Calculated properties

* gas-phase ligand-exchange reaction SiCl(CH₃)₃ + Al(CH₃)₃ → Si(CH₃)₄ + Al(CH₃)₂Cl: ωB97X-D3(BJ) length of the reacting Si–Cl bond in the first reactant 2.08 angstrom, Mayer's bond order for the reacting silicon-chlorine bond in the first-listed reactant 1.09, Hirshfeld charge of Si in the first reactant 0.39 e, Al–C interatomic distance for the bond undergoing reaction in the second reactant 1.96 angstrom, MBO(Al–C) for the reacting bond in the second reactant 1.05, Hirshfeld charge of the aluminum atom in the second reactant 0.59 e
* reactant-complex minimum on the gas-phase potential energy surface for SiCl₃(CH₂CH₂CH₃) + Si(NH₂)₃ → SiCl₂(CH₂CH₂CH₃) + SiCl(NH₂)₃, doublet; second reactant: a molecular model of a K centre, which is a threefold Si with an unpaired electron; surface modeled: silicon nitride: ωB97X-D3(BJ) Si–Cl distance (bond broken in the reaction) 2.04 angstrom, Mayer bond order of the Si–Cl bond broken in the reaction 1.15, distance between the Si and Cl atoms that become bonded in the reaction 4.40 angstrom, Mayer bond order (MBO) of the Si–Cl bond created during the reaction 0.00
* product-side complex on the gas-phase pathway from HCl + Si(OCH₃)(OSiH₃)₃ to CH₃OH + SiCl(OSiH₃)₃, singlet; second reactant: a molecular model of a methoxy group; surface modeled: silica: ωB97X-D3(BJ) distance between the Si and Cl atoms that become bonded in the reaction 2.06 angstrom, Mayer bond order (MBO) of the Si–Cl bond created during the reaction 1.09
* the product complex of the gas-phase reaction SiCl3(CH2CH2CH3) + Si(OCH3)(OSiH3)3 → SiCl2(OCH3)(CH2CH2CH3) + SiCl(OSiH3)3, singlet; second reactant: a molecular model of a methoxy group; surface modeled: silica: ωB97X-D3(BJ) distance between the Si and Cl atoms that become bonded in the reaction 2.05 angstrom, Mayer bond order (MBO) of the Si–Cl bond created during the reaction 1.11
* transition state of the gas-phase silylation SiHCl3 + SiHCl3 → SiHCl2SiCl3 + HCl, S = 0 pathway: ωB97X-D3(BJ) breaking Si–Cl bond length 2.50 angstrom, Mayer bond index of the breaking Si···Cl bond 0.55, breaking H–Si bond length 1.76 angstrom, Mayer bond index of the breaking H···Si bond 0.33, Si···Si distance (forming bond) 2.65 angstrom, Mayer bond order (MBO) of the Si–Si bond being formed 0.49
* exit-channel complex of the gas-phase SiCl₄ + AlI₃ → SiCl₃I + AlClI₂ ligand exchange, multiplicity = 1: ωB97X-D3(BJ) Si–Cl distance (bond broken in the reaction) 3.84 angstrom, Mayer bond order of the Si–Cl bond broken in the reaction 0.00, Al–I distance (bond broken in the reaction) 2.78 angstrom, Mayer bond order of the Al–I bond broken in the reaction 0.46, distance between the Si and I atoms that become bonded in the reaction 2.44 angstrom, Mayer bond order (MBO) of the Si–I bond created during the reaction 1.05
* gaseous SiCl3(NEt2)⁺, doublet, cation of: trichloro(diethylamino)silane: ωB97X-D3(BJ) center-to-ligand Si-Cl separation 1.995 angstrom, d(Si–N) 1.822 angstrom, smallest Cl–Si–Cl bond angle 113 deg, max. bond angle Cl-Si-Cl 114 deg, smallest Cl–Si–N bond angle 103 deg, widest angle at silicon between Si–Cl and Si–N bonds 107 deg
* the transition state of the gas-phase silylation NiCl2 + Si2H6 → Ni(SiH3)Cl + SiH3Cl, triplet path: ωB97X-V length of the forming Si–Cl bond 2.33 angstrom, Mayer bond order of the forming Si-Cl bond 0.66
* gas-phase reaction SiCl(CH3)3 + B(OH)(OSiH3)2 → Si(CH3)3(OB(OSiH3)2) + HCl, second reactant: a molecular model of boron's hydroxyl; surface modeled: silica: ωB97X-D3(BJ) length of the reacting Si–Cl bond in the first reactant 2.08 angstrom, Mayer's bond order for the reacting silicon-chlorine bond in the first-listed reactant 1.09, Hirshfeld charge of Si in the first reactant 0.39 e, H–O interatomic distance for the bond undergoing reaction in the second reactant 0.96 angstrom, MBO(H–O) for the reacting bond in the second reactant 0.91
* the gas-phase ligand exchange Si(CH3)3(N(CH3)2) + AlCl3 → SiCl(CH3)3 + Al(N(CH3)2)Cl2: ωB97X-D3(BJ) Si-Cl bond length in the first product (bond formed by the reaction) 2.08 angstrom, Mayer's bond order for the new silicon-chlorine bond in the first-listed product 1.09, Hirshfeld partial charge on the Si atom of the first product 0.39 e, d(Al–N) of the new bond in the second product 1.75 angstrom, Mayer bond order between the newly bonded Al and N atoms in the second product 1.25, net charge on Al in the second product from Hirshfeld population analysis 0.55 e
* second transition state in the aqueous cleavage of the Si-Cl bond of SiCl(OH)2-Cl by HF2⁻, 3 further explicit waters, etchant at 1 mol/L, associative path; at this point: Si-Cl breaks: B3LYP-D4/C-PCM internuclear distance of the scissile Si–Cl bond to the leaving group 2.662 angstrom, magnitude of the imaginary wavenumber 130 cm^-1
* gaseous SiCl3(OSiH3), name: trichloro(siloxy)silane: ωB97X-D3(BJ) center-to-ligand Si-Cl separation 2.026 angstrom, center-to-ligand Si-O separation 1.602 angstrom, smallest Cl-Si-Cl angle (at the central atom) 108 degrees, largest Cl-Si-Cl angle (at the central atom) 109 degrees, smallest Cl-Si-O angle (at the central atom) 109 degrees, largest Cl-Si-O angle (at the central atom) 110 degrees
* transition state of the gas-phase ligand metathesis of BCl₃ with SiH₂I₂ yielding BCl₂I and SiH₂ClI, S = 0 pathway: ωB97X-D3(BJ) length of the forming Si–Cl bond 2.31 angstrom, Mayer bond order of the forming Si-Cl bond 0.68
* the transition state of the gas-phase ligand exchange Nb(CH3)3Cl2 + Si2H6 → NbH(CH3)3Cl + SiH3SiH2Cl, singlet path: ωB97X-D3(BJ) length of the forming Si–Cl bond 2.33 angstrom, Mayer bond order of the forming Si-Cl bond 0.62
* the reactant complex of the gas-phase reaction WCl5 + Si(NH2)4 → W(NH2)Cl4 + SiCl(NH2)3, doublet; second reactant: a molecular model of an amino group; surface modeled: silicon nitride: ωB97X-D3(BJ) distance between the Si and Cl atoms that become bonded in the reaction 3.48 angstrom, Mayer bond order (MBO) of the Si–Cl bond created during the reaction 0.05
* the gas-phase protolysis SiH2Cl2 + CH3OH → SiH2ClOCH3 + HCl: ωB97X-D3(BJ) length of the reacting Si–Cl bond in the first reactant 2.04 angstrom, Mayer's bond order for the reacting silicon-chlorine bond in the first-listed reactant 1.18, Hirshfeld charge of Si in the first reactant 0.35 e, H–O interatomic distance for the bond undergoing reaction in the second reactant 0.96 angstrom, MBO(H–O) for the reacting bond in the second reactant 0.98
* gaseous SiCl2(NEt2)⁺, singlet, cation of: dichloro(diethylamido)silicon: ωB97X-D3(BJ) center-to-ligand Si-Cl separation 1.961 angstrom, d(Si–N) 1.629 angstrom, angle between two Si–Cl bonds 118 deg, Cl–Si–N angle 121 deg
* the transition state of the gas-phase ligand exchange SiCl4 + Al(N(CH3)2)3 → SiCl3N(CH3)2 + Al(N(CH3)2)2Cl, singlet path: ωB97X-D3(BJ) breaking Si–Cl bond length 2.07 angstrom, Mayer bond index of the breaking Si···Cl bond 1.06, breaking Al–N bond length 1.83 angstrom, Mayer bond index of the breaking Al···N bond 0.91, length of the forming Si–N bond 2.87 angstrom, Mayer bond order of the forming Si-N bond 0.13
* gaseous SiClBr2, name: dibromochlorosilyl radical: ωB97X-D3(BJ) d(Si–Cl) 2.040 angstrom, center-to-ligand Si-Br separation 2.201 angstrom, angle between two Si–Br bonds 110 deg, Br–Si–Cl angle 109 deg
* gas-phase ligand-exchange reaction MoOCl₄ + SiH₂Cl₂ → MoH(O)Cl₃ + SiHCl₃: ωB97X-D3(BJ) d(Si–Cl) of the new bond in the second product 2.03 angstrom, Mayer bond order between the newly bonded Si and Cl atoms in the second product 1.22, net charge on Si in the second product from Hirshfeld population analysis 0.35 e
* gaseous SiCl2BrI⁻, doublet, anion of: bromodichloroiodosilane: ωB97X-D3(BJ) center-to-ligand Si-Cl separation 2.103 angstrom, d(Si–Br) 2.387 angstrom, d(Si–I) 2.698 angstrom, Br–Si–Cl angle 99 deg, Br–Si–I angle 150 deg, angle between two Si–Cl bonds 103 deg
* transition state of the gas-phase ligand exchange SiCl4 + SiH2Cl2 → SiHCl3 + SiHCl3, S = 0 pathway: ωB97X-D3(BJ) breaking Si–Cl bond length 2.29 angstrom, Mayer bond index of the breaking Si···Cl bond 0.67, breaking Si–H bond length 1.70 angstrom, Mayer bond index of the breaking Si···H bond 0.41, length of the forming Si–H bond 1.60 angstrom, Mayer bond order of the forming Si-H bond 0.54
* transition state of the gas-phase ligand metathesis of SiCl₄ with SiH₃N(CH₃)₂ yielding SiCl₃N(CH₃)₂ and SiH₃Cl, S = 0 pathway: ωB97X-D3(BJ) length of the forming Si–Cl bond 2.33 angstrom, Mayer bond order of the forming Si-Cl bond 0.64
* gaseous SiCl(NMe2)3⁺, doublet, cation of: chlorotris(dimethylamino)silane: ωB97X-D3(BJ) d(Si–Cl) 2.021 angstrom, shortest Si–N bond length (central atom to ligand) 1.670 angstrom, longest center-to-ligand Si–N distance 1.747 angstrom, smallest Cl–Si–N bond angle 109 deg, widest angle at silicon between Si–Cl and Si–N bonds 117 deg, smallest N–Si–N bond angle 97 deg